With sX-LDA, we obtain for AgAuO₂ (P2/m, no. 10) (m/n superlattice, m = 1, n = 1) a photon energy at which the absorption coefficient reaches 10 μm⁻¹ of 1.188 eV, a reflectance R at λ = 589 nm of 31.45 %, an optical constant n at 589 nm of 3.255, a k (589 nm) of 0.943, an optical constant n at 193 nm of 1.873 and a k (193 nm) of 1.392.